compound  system  method  remark  result
F-terminated Si(100)-(2×1) (one F per dimer atom)  etch step F2(g) → F (on a further Si and a further Si) + F (on the site's neighbour Si), with the surface's Si-Si parted (the first reaction of F2 near the C-Si back bond of (*Si)2(*SiF)CF; C in place of the reacting Si atom), 1.18 nm² cell  r2SCAN+rVV10  -  Δμ$_z$ per cell (TS − initial surface, z pointing out of the surface) -0.02 e Å; Hirshfeld atomic charge q(Si) of the reacting atom at the TS 0.07 e; Hirshfeld atomic charge q(C) of the reacting atom at the TS -0.12 e; shift in the cell's outward dipole moment in the adsorbed-product state, referenced to the surface before the step 0.00 e Å
Cl-terminated Ge(100)-(2×1) (one Cl per dimer atom)  etch step (*Ge)2(*GeCl)GeCl + NH3(g) → (*Ge)2(*GeCl)Ge(NH2) + HCl(g) (NH3 replacing Cl), 1.28 nm² cell  r2SCAN+rVV10  -  dipole moment change Δμ$_z$ per cell (z pointing out of the surface, after minus before the step, any volatile product removed) 0.21 e Å
α-cristobalite SiO$_2$(101) slab terminated by 4.9 single Si–OH groups per nm² of surface  etch step (*O)2ZrF2 + H2O(g) → (*O)ZrF2(OH)···*OH (H2O adding across the Zr-O back bond; once the site has reacted with 1 HF; Zr in place of the reacting Si atom; the site also has a dative bond to *OH), 1.63 nm² cell  r2SCAN+rVV10  -  shift in the cell's outward dipole moment in the adsorbed-product state, referenced to the surface before the step -0.03 e Å
(0001) face of beta-Si$_3$N$_4$ bearing 6.0 fluorine atoms and 6.0 NH groups per square nanometer  etch step (*N)2SiF2 + HF(g) → (*N)SiF3 + *NH (HF breaking the Si-N back bond; once the site has reacted with 1 HF; the site also has a dative bond to *NH2), 1.50 nm² cell  r2SCAN+rVV10  other bonds change too  shift in the cell's outward dipole moment in the adsorbed-product state, referenced to the surface before the step 0.09 e Å
H-covered Si$_{0.5}$Ge$_{0.5}$(100) surface (2×1, 1 H on each dimer atom)  etch step (*Ge)2(*GeH)SiH + F2(g) → (*Ge)(*GeH)SiHF + *GeF (F2 breaking the Si-Ge back bond), at the Si that starts bonded to H at 1.49, Ge at 2.38, Ge at 2.39 and Ge at 2.45 Å, whose 2.39 Å bond breaks, 1.22 nm² cell  r2SCAN+rVV10  one random arrangement of the alloy  dipole moment change Δμ$_z$ per cell (z pointing out of the surface, after minus before the step, any volatile product removed) -0.20 e Å